First-principles data

When a neutral Pd vacancy in PdCuIn4 (I422) (24-atom cell) is calculated with AM05 (remark: doubtful), the density of states within about 0.4 eV of the Fermi energy is 0.391 states/eV per atom. When a neutral Ni-on-Si antisite (next to 1 Ni, 3 Si and 3 Ti) in TiNiSi4 (C2/m) (36-atom cell) is calculated with HISS, the density of states within about 0.4 eV of the Fermi energy is 0.248 states/eV per atom. We ran DFT (PBEsol) on iridium on a lattice site (IrNi) in hcp Ni (P6₃/mmc) (2.78% Ir-doped) and found that its density of states within about 0.4 eV of the Fermi energy is 1.612 states/eV per atom, its electron spin polarization in an energy window around EF is -66.30 %, its total spin magnetic moment of the cell is 23.54 μB and its maximum local spin moment is 0.700 μB. When Lu4B3C4 (P2/m) is calculated with DFT (PBEsol), the density of states within about 0.4 eV of the Fermi energy is 0.220 states/eV per atom. When tetragonal intermetallic CaPtPdGa₂ (I-4m2) is calculated with SCAN, the density of states within about 0.4 eV of the Fermi energy is 0.447 states/eV per atom. When trigonal TaWSSe₃ (P3m1) is calculated with MS-B86bl, the density of states within about 0.4 eV of the Fermi energy is 0.350 states/eV per atom. When monoclinic intermetallic MnFeAu₄Pd₃ (Cm) is calculated with DFT (PBEsol), the density of states within about 0.4 eV of the Fermi energy is 0.568 states/eV per atom, the electron spin polarization in an energy window around EF is -44.96 %, the maximum local spin moment is 3.949 μB and the alloy formation enthalpy from the C2/m parent compounds Mn₂Au₄Pd₃ and Fe₂Au₄Pd₃ is -2.828 meV/atom. When orthorhombic strontium lanthanum silicide (SrLaSi₃) (Cmcm) is calculated with DFT (PBEsol), the density of states within about 0.4 eV of the Fermi energy is 0.555 states/eV per atom. When neutral antisite ruthenium on the nickel sublattice (RuNi) (next to 11 Ni and 1 Ru) in tetragonal intermetallic RuNi₈ (I4/mmm) (supercell of 27 atoms) is calculated with DFT (LDA), the density of states within about 0.4 eV of the Fermi energy is 1.623 states/eV per atom, the electron spin polarization in an energy window around EF is -18.49 % and the maximum local spin moment is 0.740 μB. We ran DFT (PBEsol) on monoclinic intermetallic Pd₃AgHg₃ (C2/m) and found that its density of states within about 0.4 eV of the Fermi energy is 0.280 states/eV per atom. We ran DFT (PBEsol) on Ag substituting for Sc in Sc2C (P-3m1) (1 in 18) and found that its density of states within about 0.4 eV of the Fermi energy is 0.737 states/eV per atom. When cubic intermetallic MgSc₂In (Fm-3m) is calculated with DFT (PBEsol), the density of states within about 0.4 eV of the Fermi energy is 0.786 states/eV per atom. When orthorhombic intermetallic ScHfZrTi₅ (Amm2) is calculated with DFT (PBEsol), the density of states within about 0.4 eV of the Fermi energy is 1.145 states/eV per atom and the alloy formation enthalpy from the Amm2 parent compounds ScHfZr₆ and ScHfTi₆ is 5.260 meV/atom. We ran HISS on antimony substituting for silicon (SbSi) (site 3 of 3) in trigonal Nb₂Si₃C₅ (P3m1) (8.33% Sb-doped) and found that its density of states within about 0.4 eV of the Fermi energy is 0.228 states/eV per atom. We ran HSEsol on sulfur substituting for nitrogen (S_N) (site 4 of 6) in monoclinic titanium vanadium tungsten nitride (TiVW₄N₆) (Pm) (on 1 of 12 sublattice sites) and found that its density of states within about 0.4 eV of the Fermi energy is 0.348 states/eV per atom. We ran OFR2 on tin substituting for niobium (SnNb) in D022 NbAl₃ (I4/mmm) (on 1 of 9 sublattice sites) and found that its density of states within about 0.4 eV of the Fermi energy is 0.294 states/eV per atom. When tetragonal intermetallic NbPd₄ (I4/m) is calculated with DFT (r2SCAN), the density of states within about 0.4 eV of the Fermi energy is 0.717 states/eV per atom. When a neutral Ni vacancy in NiAgIn4 (P4/mmm) (24-atom cell) is calculated with hybrid DFT (HSE06), the density of states within about 0.4 eV of the Fermi energy is 0.346 states/eV per atom. When Zn substituting for Al in purple plague (AuAl2) (Fm-3m) (1 in 16) is calculated with DFT (LDA), the density of states within about 0.4 eV of the Fermi energy is 0.299 states/eV per atom. We ran DFT (r2SCAN) on HfTa2Cr8Al (P3m1) and found that its density of states within about 0.4 eV of the Fermi energy is 0.712 states/eV per atom. We ran DFT (r2SCAN) on Pb substituting for Mo in A15 Mo3Al (Pm-3n) (1 in 24) and found that its density of states within about 0.4 eV of the Fermi energy is 0.512 states/eV per atom. When tetragonal intermetallic TaWMo₁₄ (P4/mmm) is calculated with r2SCAN+SOC, the density of states within about 0.4 eV of the Fermi energy is 0.530 states/eV per atom. We ran v2-sregTM on orthorhombic ordered Fe₃Al₀.₅Ga₀.₅ (Amm2) and found that its density of states within about 0.4 eV of the Fermi energy is 0.687 states/eV per atom, its electron spin polarization in an energy window around EF is -22.18 % and its maximum local spin moment is 2.263 μB. We ran HISS on manganese substituting for silicon (MnSi) (site 1 of 2) in hexagonal palladium silicide (Pd₂Si) (P-62m) (16.7% Mn-doped) and found that its density of states within about 0.4 eV of the Fermi energy is 0.232 states/eV per atom, its electron spin polarization in an energy window around EF is 2.38 %, its total spin magnetic moment of the cell is 4.942 μB and its maximum local spin moment is 4.512 μB. When scandium substituting for titanium (ScTi) in cubic intermetallic Ti₃Sn (Pm-3m) (8.33% Sc-doped) is calculated with hybrid DFT (HSE06), the density of states within about 0.4 eV of the Fermi energy is 0.902 states/eV per atom. When cubic intermetallic V₁₅Rh (Pm-3m) is calculated with hybrid DFT (HSE06), the density of states within about 0.4 eV of the Fermi energy is 1.105 states/eV per atom. We ran DFT (r2SCAN) on neutral antisite germanium on the nickel sublattice (GeNi) in cubic cobalt nickel zinc germanide (CoNiZnGe) (F-43m) (supercell of 32 atoms) and found that its density of states within about 0.4 eV of the Fermi energy is 0.382 states/eV per atom, its electron spin polarization in an energy window around EF is -26.99 %, its total spin magnetic moment of the cell is 11.73 μB and its maximum local spin moment is 1.326 μB. We ran DFT (r2SCAN) on ruthenium substituting for nickel (RuNi) in monoclinic intermetallic Hf₃Co₇Ni₂ (C2/m) (on 1 of 6 sublattice sites) and found that its density of states within about 0.4 eV of the Fermi energy is 0.904 states/eV per atom and its electron spin polarization in an energy window around EF is -48.40 %. When platinum substituting for ruthenium (PtRu) (next to 1 In, 7 Nb and 6 Ru) in rhombohedral intermetallic Nb₃Ru₄In (R-3m) (on 1 of 16 sublattice sites) is calculated with r2SCAN+rVV10+SOC, the density of states within about 0.4 eV of the Fermi energy is 0.752 states/eV per atom. When silicon substituting for germanium (SiGe) in trigonal iron aluminum germanide (FeAl₆Ge₂) (P31m) (on 1 of 12 sublattice sites) is calculated with hybrid DFT (HSE06) (remark: doubtful: the cells may differ in a second way, such as a distortion that only some of them made, so their differences needn't come from the stated change), the density of states within about 0.4 eV of the Fermi energy is 0.190 states/eV per atom. When phosphorus substituting for nitrogen (PN) (site 3 of 3) in trigonal Ti₂HfCN₂ (P-3m1) (on 1 of 16 sublattice sites) is calculated with hybrid DFT (HSE06), the density of states within about 0.4 eV of the Fermi energy is 0.272 states/eV per atom. When zirconium substituting for lanthanum (ZrLa) in tetragonal lanthanum indium germanide (La₂InGe₂) (P4/mbm) (12.5% Zr-doped) is calculated with DFT (PBEsol), the density of states within about 0.4 eV of the Fermi energy is 0.472 states/eV per atom.